TiWRe$_{2}$ in R$\bar{3}$m, no. 166, gap: HSE06, wavelength: 413, period: 100, width: 30, height: 150 by Meep, on r²SCAN → wire-grid extinction ratio at 413 nm 45.4 dB, wire-grid transmittance at 413 nm 67 %